First-principles data

AgCuIn$_2$ in Amm2, orthorhombic by DFT-r2SCAN (remark: doubtful) -> mean Fermi velocity ⟨v$_F$⟩ 11.99 10⁵ m/s
YRhC2 in Amm2 by SCAN+rVV10 (remark: doubtful) -> mean Fermi velocity ⟨v$_F$⟩ 3.689 10⁵ m/s
CaLa$_2$Zn in P4/mmm, tetragonal by DFT-r2SCAN (remark: doubtful) -> mean Fermi velocity ⟨v$_F$⟩ 2.553 10⁵ m/s
YIr in P63/mmc, on the lattice of LaIr by PBEsol+U -> mean Fermi velocity ⟨v$_F$⟩ 3.038 10⁵ m/s
Al$_2$CuPt in P$\bar{6}$m2, hexagonal by r2SCAN+rVV10 (remark: doubtful) -> mean Fermi velocity ⟨v$_F$⟩ 7.066 10⁵ m/s
InSbSn in P3m1, trigonal, -0.75% uniaxial strain along [0001] by DFT-r2SCAN (remark: doubtful) -> mean Fermi velocity ⟨v$_F$⟩ 8.635 10⁵ m/s
AgSb$_2$ in P$\bar{3}$m1, trigonal by DFT-HSE06 (remark: doubtful) -> mean Fermi velocity ⟨v$_F$⟩ 9.092 10⁵ m/s
EuGe2-type barium silicide, at 4 GPa by OFR2 -> mean Fermi velocity ⟨v$_F$⟩ 5.627 10⁵ m/s
Au$_2$GaZr in Fm$\bar{3}$m, cubic by DFT-r2SCAN (remark: doubtful) -> mean Fermi velocity ⟨v$_F$⟩ 7.846 10⁵ m/s
HfZrLiAg in P4mm by optB86b-vdW (remark: doubtful) -> mean Fermi velocity ⟨v$_F$⟩ 4.400 10⁵ m/s
Au$_2$PtZn in P4/mmm, tetragonal, on the lattice of NiAu2Zn by DFT-r2SCAN (remark: doubtful) -> mean Fermi velocity ⟨v$_F$⟩ 7.392 10⁵ m/s
NiRuSc$_2$ in P4/mmm, tetragonal, at 5 GPa by r2SCAN+rVV10 (remark: doubtful) -> mean Fermi velocity ⟨v$_F$⟩ 4.193 10⁵ m/s
ordered ZrW$_{0.5}$Mo$_{0.5}$ in P4mm, tetragonal by r2SCAN-L (remark: doubtful) -> mean Fermi velocity ⟨v$_F$⟩ 3.497 10⁵ m/s
TiSi in P4/mmm by DFT (LDA) -> mean Fermi velocity ⟨v$_F$⟩ 5.032 10⁵ m/s
IrLaSr in P3m1, trigonal by DFT-r2SCAN (remark: doubtful) -> mean Fermi velocity ⟨v$_F$⟩ 3.540 10⁵ m/s, ω$_p$ ∥ c 2.580 eV
AgLi$_2$Zn in P4/mmm, tetragonal, at 6 GPa by DFT-r2SCAN (remark: doubtful) -> mean Fermi velocity ⟨v$_F$⟩ 9.434 10⁵ m/s
AuCu I, -2.4% uniaxial strain along [001] by GW (G0W0@PBE) (remark: doubtful) -> mean Fermi velocity ⟨v$_F$⟩ 10.70 10⁵ m/s
ordered Ta$_{0.5}$Nb$_{0.5}$Ni in P4/mmm, tetragonal by DFT-r2SCAN (remark: doubtful) -> mean Fermi velocity ⟨v$_F$⟩ 4.318 10⁵ m/s
GeMoO$_2$ in R$\bar{3}$m, rhombohedral, -3% uniaxial strain along [11-20], other dimensions held by rMS-RPBEl -> mean Fermi velocity ⟨v$_F$⟩ 6.411 10⁵ m/s
1T-silicon ditelluride, on the lattice of AsTe2 by DFT-HSE06 (remark: doubtful) -> mean Fermi velocity ⟨v$_F$⟩ 7.153 10⁵ m/s
HfCd in P4/nmm by DFT-PBEsol (remark: doubtful) -> mean Fermi velocity ⟨v$_F$⟩ 4.503 10⁵ m/s
TiGe in Cmcm by DFT-HSE06 (remark: doubtful) -> mean Fermi velocity ⟨v$_F$⟩ 3.280 10⁵ m/s
L12 Pd$_3$Pt in Pm$\bar{3}$m, cubic, -2% biaxial strain in the (001) plane by DFT-r2SCAN (remark: doubtful) -> mean Fermi velocity ⟨v$_F$⟩ 2.645 10⁵ m/s
ZrZnAl2 in P4/mmm by SCAN (remark: doubtful) -> mean Fermi velocity ⟨v$_F$⟩ 8.480 10⁵ m/s
NiSc$_2$Zn in P4/mmm, tetragonal by DFT-r2SCAN (remark: doubtful) -> mean Fermi velocity ⟨v$_F$⟩ 4.765 10⁵ m/s
Cu$_2$PdSr in R$\bar{3}$m, rhombohedral by LDA+SOC -> mean Fermi velocity ⟨v$_F$⟩ 6.408 10⁵ m/s
Nb$_2$ScSi in P4/mmm, tetragonal, on the lattice of ScNb2Al by DFT-r2SCAN (remark: doubtful) -> mean Fermi velocity ⟨v$_F$⟩ 2.986 10⁵ m/s
HfIrRh$_2$ in P4/mmm, tetragonal by vdW-DF3-opt2 -> mean Fermi velocity ⟨v$_F$⟩ 4.520 10⁵ m/s
ordered Ba$_{0.75}$Ca$_{0.25}$ in P4/mmm, tetragonal by DFT (LDA) (remark: doubtful) -> mean Fermi velocity ⟨v$_F$⟩ 2.342 10⁵ m/s
ordered Mg$_{0.5}$Cd$_{0.5}$ in P4/mmm, tetragonal, on the lattice of PdCd by HSE03+SOC (remark: doubtful) -> mean Fermi velocity ⟨v$_F$⟩ 12.93 10⁵ m/s
Ca2PdRh in Fm-3m by OFR2 (remark: doubtful) -> mean Fermi velocity ⟨v$_F$⟩ 7.280 10⁵ m/s
Zr2CuSn in P4/mmm, on the lattice of Ti2CuSn by LAK (remark: doubtful) -> mean Fermi velocity ⟨v$_F$⟩ 3.810 10⁵ m/s